Computed values

monoclinic CaZn3O4(11-1) surface (No. 8)
functional: DFT (r2SCAN)
surface energy: 0.85 J/m²

triclinic Ag2CdSiSe3S(011) surface (No. 1)
functional: DFT (r2SCAN)
surface energy: 0.33 J/m²

monoclinic As2Se2S(101) surface (No. 12)
functional: r²SCAN+rVV10
surface energy: 0.24 J/m²

V6O13 (C2/m), (001) surface
functional: DFT (r2SCAN)
surface energy: 0.40 J/m²

rhombohedral Ti3N(11-23) surface (No. 167)
functional: DFT (r2SCAN)
surface energy: 2.23 J/m²

tetragonal HfNi2Si3(116) surface (No. 139), non-spin-polarized
functional: DFT (r2SCAN)
surface energy: 2.01 J/m²

orthorhombic Mn3Fe13(111) surface (No. 38)
functional: DFT (r2SCAN)
surface energy: 2.25 J/m²

Sr2RuN2 (I4/mmm), (110) surface
functional: DFT (r2SCAN)
surface energy: 0.55 J/m²

tetragonal YPdAu2(211) surface (No. 123)
functional: DFT (r2SCAN)
surface energy: 0.94 J/m²

cubic Al8BiP7(210) surface (No. 216)
functional: DFT (r2SCAN)
remark: may be polar
surface energy: 1.17 J/m²

hexagonal Ta2Ni3Ga(11-22) surface (No. 194)
functional: DFT (r2SCAN)
surface energy: 2.47 J/m²

monoclinic Li2ZrO3 (C2/c), (110) surface
functional: DFT (r2SCAN)
surface energy: 0.98 J/m²

K2Ca2Si2O7 (P-31m), (0001) surface
functional: DFT (r2SCAN)
surface energy: 1.04 J/m²

orthorhombic NbWMo(115) surface (No. 42)
functional: DFT (r2SCAN)
surface energy: 3.17 J/m²

orthorhombic K2TeS2(001) surface (No. 36)
functional: r²SCAN+rVV10
surface energy: 0.34 J/m²

cubic Pd7Au(110) surface (No. 225)
functional: DFT (r2SCAN)
surface energy: 1.71 J/m²